r2SCAN+rVV10 run on trigonal CaMg2As2(0001)/tetragonal SnO2(101) interface finished: work of separation per unit area = 1.61 J/m², minimum distance across the interface d_min = 1.92 Å, interface dipole = -1.92 eV
r2SCAN+rVV10 run on Ni(001)/rutile-type SnO2(100) interface (remark: this method failed a lab check: a work of adhesion's change between two substrates) finished: interface separation energy = 2.13 J/m², work of adhesion (limited to the metal's work of cohesion) = 2.13 J/m², contact angle = 106 deg
r2SCAN+rVV10 run on fcc Au(110)/rhombohedral CaGa2As2(11-20) interface (remark: this method failed a lab check: work of separation) finished: work of separation per unit area = 1.66 J/m²
r2SCAN+rVV10 run on hexagonal GaN(10-10)/hexagonal GaS(0001) interface finished: work of separation per unit area = 0.367 J/m², minimum distance across the interface d_min = 3.20 Å, interface dipole = 0.255 eV
r2SCAN+rVV10 run on cubic ScPd3(110)/cubic GaN(110) interface (remark: this method failed a lab check: work of separation) finished: work of separation per unit area = 2.35 J/m²
r2SCAN+rVV10 run on fcc Al(100)/orthorhombic AlInN2(010) [wurtzite (10-10)] interface (remark: this method failed a lab check: work of separation) finished: work of separation per unit area = 2.36 J/m²
r2SCAN+rVV10 run on fcc Cu(111)/tetragonal VNi3(112) interface finished: work of separation per unit area = 4.43 J/m², minimum distance across the interface d_min = 2.50 Å, Φ(Cu) − Φ(VNi3) = -0.175 eV
r2SCAN+rVV10 run on cubic TaN(100)/sillenite Bi12GeO20(100) interface (remark: this method failed a lab check: work of separation) finished: work of separation per unit area = 2.35 J/m²
r2SCAN+rVV10 run on Fm-3m BaF2(111) on P21/m PbTi3O7(001) finished: work of separation per unit area = 0.945 J/m², minimum distance across the interface d_min = 1.94 Å, interface dipole = -0.750 eV
r2SCAN+rVV10 run on C2/c Y2MoO6(100) on I4mm BaSrTi2O6(110) [perovskite (100)] finished: work of separation per unit area = 1.41 J/m², minimum distance across the interface d_min = 1.97 Å, interface dipole = 0.00655 eV
r2SCAN+rVV10 run on orthorhombic Sr2PdO3(001)/trigonal Ac2O3(0001) interface finished: work of separation per unit area = 1.21 J/m², minimum distance across the interface d_min = 2.44 Å, interface dipole = -1.61 eV
r2SCAN+rVV10 run on chalcopyrite AgAlTe2(101)/cubic CdTe(110) interface finished: work of separation per unit area = 0.247 J/m², minimum distance across the interface d_min = 2.72 Å, interface dipole = 0.0298 eV
r2SCAN+rVV10 run on trigonal MgCl2(0001)/trigonal La2O2S(01-11) interface, coincidence cell 3 finished: work of separation per unit area = 0.242 J/m², minimum distance across the interface d_min = 3.20 Å, interface dipole = -0.111 eV
r2SCAN+rVV10 run on R-3m Sb(0001) on P63/m Si3N4(10-10) (remark: this method failed a lab check: work of separation) finished: work of separation per unit area = 1.07 J/m²
r2SCAN+rVV10 run on SiO2(110) (I-42d)/cubic ZnS(110) interface finished: work of separation per unit area = 0.768 J/m², minimum distance across the interface d_min = 1.88 Å, interface dipole = 0.0448 eV
r2SCAN+rVV10 run on orthorhombic CaTiO3(001)/cubic ZnSe(110) interface finished: work of separation per unit area = 1.08 J/m², minimum distance across the interface d_min = 2.01 Å, interface dipole = -1.71 eV
r2SCAN+rVV10 run on Pd(111)/rock salt-type LiF(001) interface (remark: this method failed a lab check: a work of adhesion's change between two substrates) finished: interface separation energy = 0.490 J/m², work of adhesion (limited to the metal's work of cohesion) = 0.492 J/m², contact angle = 138 deg
r2SCAN+rVV10 run on Fm-3m CaF2(111) on P4/nmm BiOCl(001) finished: work of separation per unit area = 0.204 J/m², minimum distance across the interface d_min = 2.92 Å, interface dipole = 0.143 eV
r2SCAN+rVV10 run on cubic CeO2(111)/trigonal Nd2O2Se(0001) interface finished: work of separation per unit area = 2.45 J/m², minimum distance across the interface d_min = 2.31 Å, interface dipole = 0.566 eV
r2SCAN+rVV10 run on Fm-3m NaBr(100) on Cmcm InBr(010) finished: work of separation per unit area = 0.199 J/m², minimum distance across the interface d_min = 3.44 Å, interface dipole = -0.119 eV
r2SCAN+rVV10 run on Fm-3m CeO2(111) on C2/c Bi2Ti4O11(201) finished: work of separation per unit area = 1.07 J/m², minimum distance across the interface d_min = 1.92 Å, interface dipole = -0.751 eV
r2SCAN+rVV10 run on trigonal MgI2(0001)/orthorhombic Ag2BaSnS4(100) interface finished: work of separation per unit area = 0.181 J/m², minimum distance across the interface d_min = 3.74 Å, interface dipole = -0.263 eV
r2SCAN+rVV10 run on cubic LiCl(100)/rock-salt KF(100) interface finished: work of separation per unit area = 0.381 J/m², minimum distance across the interface d_min = 2.57 Å, interface dipole = 2.44 eV
r2SCAN+rVV10 run on cubic KCl(100)/tetragonal CuAlS2(110) interface finished: work of separation per unit area = 0.333 J/m², minimum distance across the interface d_min = 2.30 Å, interface dipole = -2.07 eV